First-principles data

| Compound | Symmetry | Method | Remark | Formation energy [eV per atom] | expt. |
|---|---|---|---|---|---|
| monoclinic Zn3SbI3 | Pm, no. 6 | DFT-PBEsol | - | -0.46 | - |
| monoclinic ordered Sr1.5Ca1.5Si5 | C2, no. 5 | DFT-HSE06 | - | -0.33 | - |
| rhombohedral Sc8Si4TeSe3 | R-3m, no. 166 | AM05 | doubtful: it includes the strain energy of another functional's geometry | -1.10 | - |
| tetragonal WO3 | P4/nmm, no. 129 | GAM | - | -1.74 | WO3 (distorted ReO3 type): formation enthalpy -200 kcal/mol (298 K) |